{"formula": "HfSi₃O₈", "sg": "Immm, No. 71", "xc": "MACE-MPA-0 (machine-learned potential)", "remark": "doubtful: the cell and its end members may not have kept one structure", "HfO₂–SiO₂ mixing energy (P42/mnm endmembers as reference) [meV per atom]": 128.6}